Calculated properties

compound; space group; case; theory; remark; result
a free-standing (001) film of 4 cation layers cut from polar orthorhombic (Pca21) HfO2; -; polar axis c, in-plane lattice relaxed, with areas as cut, bare, faces named by its polarization as cut; HSE06 on r2SCAN+rVV10 geometries; "not checked against measurements; the film left that phase as it relaxed, and what it became depends on the search; the k-mesh can miss a band edge"; "ionization energy at the positive polar face 9.21 eV; ionization energy of the negative polar surface 9.21 eV; electron affinity (positive polarization face) 3.10 eV; electron affinity (negative polarization face) 3.10 eV; computed energy band gap (counting any surface states) 6.11 eV"
alpha-gallium mononitride; -; W interstitial (W_i), total magnetic moment 0 μB for q = +6 and 1 μB for q = +5, metastable configuration at q = +5; HSE06; "the same atoms are lower as another defect; an unsure charge correction; such values missed their lab check"; "Franck–Condon shift d_FC in charge state +6, from the geometry of charge state +5 0.81 eV; Huang–Rhys factor S for relaxation in charge state +6 from the geometry of charge state +5 24; effective phonon energy at charge +6, +6/+5 configuration coordinate 30 meV; Franck–Condon shift d_FC in charge state +5, from the geometry of charge state +6 0.70 eV; Huang–Rhys factor S for relaxation in charge state +5 from the geometry of charge state +6 22; effective phonon energy at charge +5, +6/+5 configuration coordinate 27 meV"
amorphous SiO2 with 4.1 OH per nm²; -; reaction benzaldehyde → C7H6O* (in which the surface's O-Si bond parts), 1.45 nm² cell; r2SCAN+rVV10; "this method missed its lab check on barriers; one patch of a glass that a learned potential made; the slab has a lower form"; "activation energy from the adsorbed state 2.04 eV; ΔE_TS (vs. separated reactants) 0.70 eV"
C-covered Ti5Si3(0001) surface with Si/Ti termination (atomic C adlayer); -; supercell area of 1.44 nm²; r2SCAN+rVV10//rev-vdW-DF2; "not checked against measurements; run without spin, with rev-vdW-DF2's change with spin added"; E_f per adsorbate at 2.1 nm⁻² (average, referenced to CH4(g) and H2(g)) -1.35 eV
monoclinic indium gallium zinc oxide (InGaZnO4); P2/m; Ga-site Co (Co_Ga), Ga and Zn ordered in rows, charge +1, spin 3/2, about Cs symmetry, nucleus: Co with 5 O at 1.84 to 1.96 Å, part of the defect and with the most spin; DD-PBE0 on HSE06 geometries; "transition-metal guests' couplings missed their lab check; the ground state is unsure; the orbital term is left out, and may be large"; "isotropic hyperfine coupling constant of ⁵⁹Co -141 MHz; axial hyperfine interaction constant b for Co-59 (A∥ = a + 2b) 77.5 MHz"
α-aluminum(III) oxide; -; Au interstitial (Au_i); G0W0@r2SCAN + r2SCAN relaxation energies; "a lower state may be missing; spin-orbit coupling matters here, and is left out; less sure for a partly filled d or f shell; the carriers may be the host's own; the host's gap may be too narrow; the guest may have taken a host atom's site; not converged with the cell's size; not checked against measurements"; "charge-state transition level (+2/+1) referenced to the VBM 3.57 eV; charge-state transition level (+1/-1) referenced to the VBM 6.45 eV"
bare (0001)-oriented Ru; -; "band of the C-H stretch of CH3 bonded to N (the higher in wavenumber of 2 such; 2 modes per cell) at the reacting site before the step NMe2* + H* → HNMe2 (earlier: HNMe2 dissociates at a bond to H), 1.0 nm² surface cell"; r2SCAN+rVV10; such values missed their lab check in r2SCAN+rVV10; "harmonic freq. (intensity-weighted avg.) 2981 cm-1; anharmonic vibrational frequency in the Morse approximation 2836 cm-1; harmonic frequency ω of the deuterated analog (D for H) 2178 cm-1"
TaC; Fm-3m; randomly placed H atoms on C sites, 12.0 per 100 lattice sites, or 24% of the C sites; r2SCAN on PBEsol geometries; -; "estimated relative weight of Ta states in the Fermi-level PDOS 89 %; estimated relative weight of C states in the Fermi-level PDOS 11 %; estimated relative weight of H states in the Fermi-level PDOS 0.0 %"